Calculations on a (110)-oriented AgCaSr surface in C2/m (16.1 Å slab) with GGA-PBEsol yield a work function of 2.58 eV.

Calculations on a freestanding sheet of AgS₂ in Fmmm (3-layer) with r2SCAN+D3(BJ) yield a work function of 5.49 eV.

Calculations on a (101) film of HfPt2 (about 13 Å thick ({301} on the underlying tetragonal axes)) with optB86b-vdW yield a work function of 5.03 eV.

Calculations on the (110) surface of Au2CuSn4 in C2/m (3.9 Å film) with GGA-PBEsol yield a work function of 4.32 eV.

With r2SCAN+rVV10, we obtain for a freestanding sheet of PtSe₁₀Sn₂V₂ in Cm (1-layer-thick film) (remark: not the ground state) a work function of 5.91 eV.

With GGA-PBEsol, we obtain for the (110) surface of Fe8Ir in I4/mmm (12.1 Å film) a work function of 4.93 eV.

Calculations on a (100)-oriented LaNRh₂Si₂ surface in I4/mmm (6.0 Å slab) with r²SCAN yield a work function of 3.88 eV.

With mBEEF, we obtain for a (001)-oriented monoclinic Bi₂Rh surface (12.3 Å slab) a work function of 4.42 eV.

Calculations on a (100)-oriented Ge₅Y₂ surface in Pmmn (5.8 Å slab) with r²SCAN yield a work function of 3.87 eV.

Calculations on a (110)-oriented IrNdP surface in I4₁md (4.3 Å slab) with r²SCAN yield a work function of 3.07 eV.

With DFT-LDA, we obtain for a (010)-oriented Co₂S₂Sc₇ surface in Imm2 (20.3 Å slab) a work function of 4.00 eV.

Calculations on a (101̄0)-oriented Au₃Cu₂Zr₃ surface in P6̄2m (11.9 Å slab) with GGA-PBEsol yield a work function of 4.54 eV.